First-principles data

Crystal	Space group	System	Method	Remark	Result
Ag7Zn3	C2/m	-	GGA-PBEsol	-	density of states within about 0.2 eV of the Fermi level 0.244 states/eV per atom
cubic IrAl	P2₁3	-	r2SCAN meta-GGA	-	volume 14.0 Å³/atom
In4SeS	Amm2	+1% biaxial strain in the (001) plane	GGA-PBEsol	-	volume 25.2 Å³/atom
orthorhombic C₂Cl₄N₃P	Cmcm	under 0.5 GPa pressure	r2SCAN+D4	-	mean electron mass 3.90 m_e
HfZrGe2O8	C2/m	-	GGA-PBEsol	-	lowest optical phonon at the zone centre (negative if imaginary) 70.92 cm⁻¹; mean electronic relative permittivity 4.810; long-wavelength refractive index (mean over directions) 2.193
hexagonal diiron silicide (Fe₂Si)	P6̄2m	under 1.5 GPa pressure	r2SCAN meta-GGA	-	net moment 1.50 μB/atom
monoclinic V₄Pd₅Pt₃	C2	under biaxial strain of +1.5% in the (001) plane	GGA-PBEsol	-	density of states within about 0.4 eV of the Fermi level 0.814 states/eV per atom; energy relative to the unstrained cell 5.752 meV/atom; mean in-plane stress, positive in tension 4.404 GPa
tetragonal VCoGe₂	P4/nmm	under biaxial strain of +1% in the (001) plane	optB88-vdW	-	volume 14.2 Å³/atom
cubic TaCo	Pm3̄m	-	r2SCAN meta-GGA	not the ground state	density of states within about 0.2 eV of the Fermi level 0.307 states/eV per atom; mean Fermi velocity 4.678 10⁵ m/s; spin polarisation near the Fermi level 37.88 %; largest spin moment on one atom 1.681 μB
orthorhombic ZrTiSiGe	Pmmm	-	rev-vdW-DF2	-	density of states within about 0.2 eV of the Fermi level 0.528 states/eV per atom; mean Fermi velocity 3.653 10⁵ m/s
BaPbZr2O6	Amm2	-	WC	-	mean electron mass 0.61 m_e
rhombohedral CaZrPI	R3m	-	sX-LDA	-	mean Fermi velocity 1.595 10⁵ m/s